Simulation summary

low-density non-crystalline InGaZnO4 (mass density 5.24 g/cm³), hydroxyl's H at interstitial H (charge -1; with two electrons trapped on metals) by r2SCAN (remark: such values missed their lab check, which had only other elements; a learned potential made the glass; some sites may ionize in a larger cell; some sites aren't minima in HSE06; most sites include a lasting rearrangement of the glass; most sites are probably less stable than at charge +1) => size of the quadrupole coupling C_Q of ²H (mean over the 7 sites where its O is bonded to 1 In and 1 Zn) 0.290 MHz, size of the quadrupole coupling C_Q of ²H (mean over the 4 sites where its O is bonded to 1 In and 2 Zn) 0.276 MHz
amorphous In-Zn-O with In:Zn = 2:1, H on metal at an O vacancy holding two H (charge +2) by HSE06 on r²SCAN geometries (remark: such values missed their lab check, which had only other elements; a learned potential made the glass; some sites include a lasting rearrangement of the glass) => size of the quadrupole coupling C_Q of ²H (mean over 8 sites) 0.055 MHz, size of the quadrupole coupling C_Q of ²H (lowest of 8 sites) 0.030 MHz, size of the quadrupole coupling C_Q of ²H (highest of 8 sites) 0.069 MHz, scatter (1σ) of the size of the quadrupole coupling C_Q of ²H (over 8 sites) 0.013 MHz, size of the quadrupole coupling C_Q of ²H (mean over the 5 sites where it's bonded to 2 In) 0.055 MHz, size of the quadrupole coupling C_Q of ²H (mean over the 3 sites where it's bonded to 1 In and 1 Zn) 0.056 MHz
amorphous In-Ga oxide (In:Ga = 1:2), H on metal at an O vacancy holding one H (charge -1; with two electrons trapped on metals) by r2SCAN (remark: such values missed their lab check, which had only other elements; a learned potential made the glass; some sites may ionize in a larger cell; some sites aren't minima in HSE06; some sites include a lasting rearrangement of the glass; most sites are probably less stable than at charge +1) => size of the quadrupole coupling C_Q of ²H (mean over the 3 sites where it's bonded to 2 In) 0.057 MHz, size of the quadrupole coupling C_Q of ²H (mean over the 7 sites where it's bonded to 1 In and 1 Ga) 0.068 MHz
amorphous mixed oxide of indium, gallium and zinc in the atomic proportions 1:2:1, hydroxyl's H at interstitial H (charge +1) by LAK on r²SCAN geometries (remark: such values missed their lab check, which had only other elements; a learned potential made the glass; some sites include a lasting rearrangement of the glass) => size of the quadrupole coupling C_Q of ²H (mean over 32 sites) 0.243 MHz, size of the quadrupole coupling C_Q of ²H (lowest of 32 sites) 0.155 MHz, size of the quadrupole coupling C_Q of ²H (highest of 32 sites) 0.311 MHz, scatter (1σ) of the size of the quadrupole coupling C_Q of ²H (over 32 sites) 0.043 MHz, size of the quadrupole coupling C_Q of ²H (mean over the 8 sites where its O is bonded to 2 Ga) 0.244 MHz, size of the quadrupole coupling C_Q of ²H (mean over the 5 sites where its O is bonded to 1 Ga and 1 Zn) 0.239 MHz
amorphous mixed oxide of indium, gallium and zinc in the atomic proportions 5:1:6, H on metal at interstitial H (charge -1) by HSE06 on r²SCAN geometries (remark: such values missed their lab check, which had only other elements; a learned potential made the glass; some sites include a lasting rearrangement of the glass; most sites probably have a lower form) => size of the quadrupole coupling C_Q of ²H (mean over 28 sites) 0.053 MHz, size of the quadrupole coupling C_Q of ²H (lowest of 28 sites) 0.014 MHz, size of the quadrupole coupling C_Q of ²H (highest of 28 sites) 0.076 MHz, scatter (1σ) of the size of the quadrupole coupling C_Q of ²H (over 28 sites) 0.014 MHz, size of the quadrupole coupling C_Q of ²H (mean over the 3 sites where it's bonded to 2 In) 0.066 MHz, size of the quadrupole coupling C_Q of ²H (mean over the 8 sites where it's bonded to 1 In and 1 Zn) 0.055 MHz
amorphous In-Ga oxide (In:Ga = 2:1), hydroxyl's H at interstitial H (charge +1) by r2SCAN (remark: such values missed their lab check, which had only other elements; a learned potential made the glass; some sites include a lasting rearrangement of the glass) => size of the quadrupole coupling C_Q of ²H (mean over the 11 sites where its O is bonded to 3 In) 0.210 MHz, size of the quadrupole coupling C_Q of ²H (mean over the 3 sites where its O is bonded to 1 In and 1 Ga) 0.215 MHz, size of the quadrupole coupling C_Q of ²H (mean over the 7 sites where its O is bonded to 1 In and 2 Ga) 0.206 MHz
amorphous In-Zn-O with In:Zn = 1:3, H on metal at an O vacancy holding one H (charge -1; with two electrons trapped on metals) by r2SCAN (remark: such values missed their lab check, which had only other elements; a learned potential made the glass; most sites may ionize in a larger cell; some sites aren't minima in HSE06; some sites include a lasting rearrangement of the glass; most sites are probably less stable than at charge +1) => size of the quadrupole coupling C_Q of ²H (mean over 27 sites) 0.063 MHz, size of the quadrupole coupling C_Q of ²H (lowest of 27 sites) 0.031 MHz, size of the quadrupole coupling C_Q of ²H (highest of 27 sites) 0.092 MHz, scatter (1σ) of the size of the quadrupole coupling C_Q of ²H (over 27 sites) 0.014 MHz, size of the quadrupole coupling C_Q of ²H (mean over the 7 sites where it's bonded to 1 In and 1 Zn) 0.065 MHz, size of the quadrupole coupling C_Q of ²H (mean over the 15 sites where it's bonded to 2 Zn) 0.061 MHz
amorphous Ga-Zn oxide (Ga:Zn = 2:1), hydroxyl's H at interstitial H (charge -1; with two electrons trapped on metals) by LAK on r²SCAN geometries (remark: such values missed their lab check, which had only other elements; a learned potential made the glass; some sites may ionize in a larger cell; some sites aren't minima in HSE06; most sites include a lasting rearrangement of the glass) => size of the quadrupole coupling C_Q of ²H (mean over 34 sites) 0.246 MHz, size of the quadrupole coupling C_Q of ²H (lowest of 34 sites) 0.164 MHz, size of the quadrupole coupling C_Q of ²H (highest of 34 sites) 0.313 MHz, scatter (1σ) of the size of the quadrupole coupling C_Q of ²H (over 34 sites) 0.046 MHz, size of the quadrupole coupling C_Q of ²H (mean over the 9 sites where its O is bonded to 2 Ga) 0.259 MHz, size of the quadrupole coupling C_Q of ²H (mean over the 7 sites where its O is bonded to 1 Ga and 1 Zn) 0.277 MHz
amorphous mixed oxide of indium, gallium and zinc in the atomic proportions 3:1:1, hydroxyl's H at interstitial H (charge -1; with two electrons trapped on metals) by LAK on r²SCAN geometries (remark: such values missed their lab check, which had only other elements; a learned potential made the glass; most sites may ionize in a larger cell; some sites aren't minima in HSE06; most sites include a lasting rearrangement of the glass; most sites are probably less stable than at charge +1) => size of the quadrupole coupling C_Q of ²H (mean over the 4 sites where its O is bonded to 1 In and 2 Zn) 0.204 MHz
amorphous mixed oxide of indium, gallium and zinc in the atomic proportions 2:1:2, H on metal at an O vacancy holding one H (charge -1; with two electrons trapped on metals) by r2SCAN (remark: such values missed their lab check, which had only other elements; a learned potential made the glass; most sites may ionize in a larger cell; some sites aren't minima in HSE06; some sites include a lasting rearrangement of the glass; most sites are probably less stable than at charge +1) => size of the quadrupole coupling C_Q of ²H (mean over the 5 sites where it's bonded to 2 In and 1 Zn) 0.046 MHz, size of the quadrupole coupling C_Q of ²H (mean over the 3 sites where it's bonded to 2 Zn) 0.063 MHz
amorphous mixed oxide of indium, gallium and zinc in the atomic proportions 1:4:1, H on metal at interstitial H (charge -1) by r2SCAN (remark: such values missed their lab check, which had only other elements; a learned potential made the glass; some sites include a lasting rearrangement of the glass; most sites probably have a lower form) => size of the quadrupole coupling C_Q of ²H (mean over the 8 sites where it's bonded to 1 Ga and 1 Zn) 0.065 MHz, size of the quadrupole coupling C_Q of ²H (mean over the 3 sites where it's bonded to 1 In) 0.052 MHz
amorphous In-Ga-O with In:Ga = 1:5, H on metal at an O vacancy holding two H (charge +2) by r2SCAN (remark: such values missed their lab check, which had only other elements; a learned potential made the glass; some sites include a lasting rearrangement of the glass) => size of the quadrupole coupling C_Q of ²H (mean over 9 sites) 0.068 MHz, size of the quadrupole coupling C_Q of ²H (lowest of 9 sites) 0.040 MHz, size of the quadrupole coupling C_Q of ²H (highest of 9 sites) 0.082 MHz, scatter (1σ) of the size of the quadrupole coupling C_Q of ²H (over 9 sites) 0.013 MHz
amorphous In-Ga-O with In:Ga = 1:1, hydroxyl's H at interstitial H (charge +1) by HSE06 on r²SCAN geometries (remark: such values missed their lab check, which had only other elements; a learned potential made the glass; some sites include a lasting rearrangement of the glass) => size of the quadrupole coupling C_Q of ²H (mean over the 5 sites where its O is bonded to 3 In) 0.235 MHz, size of the quadrupole coupling C_Q of ²H (mean over the 9 sites where its O is bonded to 1 In and 1 Ga) 0.213 MHz